We ran r²SCAN+rVV10 on the etch step (*O)SiF3 + H2S(g) → *OH + SiF3(SH)(g) (H2S breaking the last Si-O back bond; once the site has reacted with 2 HF) on low-cristobalite SiO$_2$(101) carrying 4.9 single silanol (≡Si–OH) sites per nm² (supercell cross-section 1.63 nm²) (remark: this method missed its lab check on barriers) and found that its activation energy from the adsorbed state is 1.82 eV, its relative TS energy (separated reactants = 0) is 1.34 eV and its reverse barrier from the adsorbed products is 1.09 eV.

We ran HSE06//r²SCAN+rVV10 on Si(100)-(2×1), with one Cl on each dimer atom, after replacing 6.8 Cl per nm² by F (1.18 nm² cell) (remark: r2SCAN+rVV10 missed its lab check on level shifts) and found that its vacuum level shift relative to the unmodified surface, referenced to the electrostatic potential deep in the slab is 0.57 eV.

We ran PBE0-D3(BJ) on the gas-phase reaction AuCl(CO) → AuCl + CO and found that its interatomic distance from gold to the carbon atom of the leaving ligand in the reactant is 1.876 Å, its summed Wiberg-Mayer bond order to the departing ligand is 0.82, its relaxed force constant of the bond that breaks is 342 N/m, its Q$_{Bader}$(L), L = leaving ligand, reactant geometry is 0.05 e and its electronic bond dissociation energy without fragment relaxation is 234 kJ mol⁻¹.

When a substitutional Al atom in the topmost atomic layer of the stepped Rh(211) surface is calculated with BEEF-vdW on rescaled rev-vdW-DF2 geometries (remark: the same calculation in rev-vdW-DF2 missed its lab check on pure metals), the formation energy of substitutional Al on the Rh site (referenced to the elemental solids) is -2.08 eV and the segregation energy relative to the equivalent site 4.5 Å below the surface (negative if this site is favored) is -0.37 eV.